Compound & Symmetry & Case & Functional & Remark & Work function [eV] \\
\hline
CoCuS2(11-20) surface & R-3m, #166 & 5.0 Å slab & DFT-PBEsol & - & 5.2 \\
Al3Sc5(100) surface & I4/mmm, #139 & 6.5 Å slab & r2SCAN+rVV10 & - & 3.4 \\
Ag3Cu(110) surface & P4/mmm, #123 & 8.0 Å slab & MS1 & - & 4.1 \\
Hf2FeCu & P4/mmm & (110) surface, 4.4 Å film & HSE12 & doubtful & 3.8 \\
V4W(0001) surface & R-3m, #166 & 13.0 Å slab & mTASK & doubtful & 3.2 \\
HfSSe3Ta & Pm, #6 & 2D sheet, layer count 1 & TM & doubtful & 5.0 \\
Au7Ag6 & R-3m & (10-11) surface, 13.9 Å film & vdW-DF-C09 & - & 4.6 \\
CoNi2Pd(110) surface & P4/mmm, #123 & 5.4 Å slab & DFT (r2SCAN) & - & 4.8 \\
N3Sc2Zr & - & slab cut parallel to the (001) plane, approx. thickness: 10 Å, orientation: {110} (parent cubic basis), substitution: Al for outermost Sc & DFT-PBEsol & - & 4.5 \\
YAg2Al & Fm-3m & (110) surface, 7.1 Å film & r2SCAN+rVV10 & - & 3.8 \\
AsSc4Se4(110) surface & I4/m, #87 & 18.0 Å slab & hybrid DFT (HSE06) & - & 3.5 \\
CoGeTi(100) surface & Pnma, #62 & 9.2 Å slab & r2SCAN+rVV10 & - & 2.9 \\